Calculated properties

* Sn₅S₈Se₂ (space group C2/m, #12), nanosheet, 2-layer-thick film: LDA conduction band minimum below the vacuum level 5.51 eV
* MgZn2P2, (11-20) film, about 8 Å thick (on the ordered crystal's own axes): PBEsol conduction band minimum below the vacuum level 3.74 eV
* SnSi₂Ge₃ (110) surface (space group Cmc2₁, #36), film thickness: 7.9 Å, termination: H: PBEsol conduction band minimum below the vacuum level 3.31 eV
* Pt2S3Se, sheet: r2SCAN conduction band minimum below the vacuum level 4.57 eV
* SnPt₂Se₆ (space group P-31m, #162), nanosheet, 2-layer-thick film: optB88-vdW conduction band minimum below the vacuum level 4.70 eV
* GaBNP, indium substituting for gallium in a sheet, 1 out of 8: HSE06 conduction band minimum below the vacuum level 3.66 eV
* Ca₂CdAsBi (010) surface (space group Cmc2₁, #36), 8.1-Å-thick slab: PBEsol conduction band minimum below the vacuum level 2.38 eV
* sanguite (potassium copper trichloride), (010) surface, 13.7-Å-thick slab: PBEsol+D3(BJ) (remark: not the ground state; doubtful) conduction band minimum below the vacuum level 5.08 eV
* lithium hexafluoroplatinate(IV) (space group P4₂/mnm, #136), (100) surface, 7.0-Å-thick slab: HISS conduction band minimum below the vacuum level 8.22 eV
* strontium peroxide, (100) thin film, ~10 Å thick, outermost O replaced by Se: HSE06 conduction band minimum below the vacuum level 3.07 eV
* Ga₂AlB₂P₅ (010) surface (space group Cm, #8), 5.3-Å-thick slab: HSE06 conduction band minimum below the vacuum level 5.15 eV
* CsAgCl2 (space group P4/nmm), (100) surface, 5.0 Å film: MGGAC conduction band minimum below the vacuum level 2.29 eV
* Ba₂N₂F (010) surface (space group C2/c, #15), 8.2-Å-thick slab: HSEsol (remark: doubtful: this k-mesh is coarse for a metal) conduction band minimum below the vacuum level 0.94 eV
* tetragonal magnesium fluoride (110) surface, 16.4-Å-thick slab: LDA conduction band minimum below the vacuum level 3.39 eV
* Ca2AuO2Br (space group R-3m), (11-20) surface, 3.8 Å film: r2SCAN conduction band minimum below the vacuum level 1.55 eV
* Y₂CN₂O₂ (11-20) surface (space group P-3m1, #164), 7.4-Å-thick slab: HSE06 conduction band minimum below the vacuum level 1.27 eV